SiO2(101) (α-cristobalite, 4.9 single silanols/nm²), reaction O-AlBr2* + H → O-AlBr* + HBr (ligand's removal by a hydrogen atom; following O-H* + AlBr3 → O-AlBr2* + HBr; the grafted Al is bonded to one O and one OH of the surface), in-plane supercell area of 1.63 nm² by HSE06-D3(BJ)//r2SCAN+rVV10 → calculated initial band gap E_g of the thin slab with its surface states 6.64 eV, E_HOMO (slab, vs. vacuum, before reaction) -8.39 eV, slab LUMO energy relative to vacuum before the reaction step -1.75 eV, calculated energy gap of the thin slab including surface states at the reaction's saddle point 2.25 eV, calculated final-state band gap E_g of the thin slab (with surface states, without any gas-phase product) 2.63 eV, slab HOMO energy vs. vacuum after reaction (any gas-phase product removed) -5.43 eV